Calculated properties

Ta2NbVS8 [Pmm2] was studied in rVV10 (remark: doubtful), where its spin polarization near E$_F$ equals -9.62 %.